Computed values

Na2W2O7 (sodium ditungstate) (space group #36) was studied in DFT-r2SCAN, where its cohesive energy with SOC equals 5.70 eV per atom.

Mg2HfTiN4 (space group P2/m) was studied in DFT-r2SCAN, where its cohesive energy with SOC equals 5.75 eV per atom.

Within DFT-r2SCAN, Hf2ON2 (space group #1) is found to have a cohesive energy with SOC of 7.35 eV per atom.

Cu2Pt3O8 (space group #2) was studied in DFT-r2SCAN, where its cohesive energy with SOC equals 4.15 eV per atom.

Li2HfS3 (space group #12) was studied in DFT-r2SCAN, where its cohesive energy with SOC equals 4.73 eV per atom.

Within r²SCAN+rVV10, Rb3Ta2BS11 (space group #9) is found to have a cohesive energy with SOC of 4.46 eV per atom.

Within DFT-r2SCAN, Ta6VRu5 (space group #65) is found to have a cohesive energy with SOC of 7.08 eV per atom.